compound & symmetry & theory & remark & result & expt. \\
\hline
Na2CrF4 & P2_1/c & r2SCAN+DMFT at 600 K & - & share of the density of states projected onto magnetic ions at the poorer edge of that gap 87 % & - \\
NaPb2S3(101) surface & Immm & r²SCAN & - & work function 5.07 eV & - \\
MoFeSi(210) surface & Pnma & r²SCAN & - & γ_surf 2.10 J/m² & - \\
Zr2MoCd & Fm-3m & r²SCAN & - & formation energy per atom -0.02 eV atom⁻¹ & - \\
Ga2GeSe & I-42d & r²SCAN & - & r2SCAN electronic dielectric constant 12.11 & - \\
TiCoBi & F-43m & r2SCAN+DMFT at 600 K with a fixed double counting, paramagnetic & - & DMFT instantaneous local magnetic moment 1.575 μ_B & - \\
Mn3Pd5Sn2(01-18) surface & R-3m & r²SCAN & - & work function 4.08 eV & - \\
CuMgInTe3 & Cm & HSE & - & calculated Eg^dir 1.36 eV & - \\
NiAs-type nickel bismuthide & P6_3/mmc & PBEsol+DMFT at 600 K with a fixed double counting, paramagnetic & - & calculated paramagnetic-phase band gap from dynamical mean-field theory 0.0 eV; effective mass enhancement from dynamical mean-field theory 1.27; Sommerfeld coefficient γ per formula unit from DMFT 3.2 mJ/(mol K²); largest DMFT instantaneous on-site magnetic moment (z component) 0.95 μ_B; largest PM-state long-lived site magnetic moment along one axis calculated with DMFT 0.07 μ_B & band gap 0 eV (B8_1, a metal, no gap) \\
Ca3FeRhO6 & R-3c & HSE & - & calculated Eg^dir 2.81 eV & - \\
V3Se4 & C2/m & r2SCAN+rVV10 & - & maximum magnetic moment on an individual atom 1.97 μ_B; μ_0M_s 0.00 T; abs((N_↑ − N_↓)/(N_↑ + N_↓)) at EF 0.00 %; ferromagnetic stabilization energy relative to the lowest competing magnetic order -60 meV per magnetic atom & - \\
Sr3Ni2H9 & P-3m1 & r²SCAN & the crystal is unstable & decomposition energy per H2 released -0.02 eV per molecule & - \\
Bi4Au3O12 & Im-3 & r²SCAN & - & elastic shear modulus 54 GPa; Young's modulus of elasticity 144 GPa & - \\
La4Ni3Sn4 & R3 & r²SCAN & - & formation energy per atom -0.51 eV atom⁻¹ & - \\
Cs2TlYBr6(111) surface & Fm-3m & r2SCAN+rVV10 & - & ionisation energy 5.65 eV & - \\
Ca2SF2 & P-3m1 & diffusion Monte Carlo on cohesion (with LDA's fixed nodes, against r2SCAN) & - & ΔE_coh (DMC − DFT) -0.14 eV atom⁻¹ & - \\